Simulation summary

Rb3Li(BF4)4 [Pm] / DFT-r2SCAN / magnetic moment per atom 0.00 μB/atom
LaHfO6As [P-1] / r²SCAN+rVV10 / mass per unit volume 7.13 g/cc / energy above the convex hull of competing phases 28 meV/atom / cohesive energy 6.49 eV per atom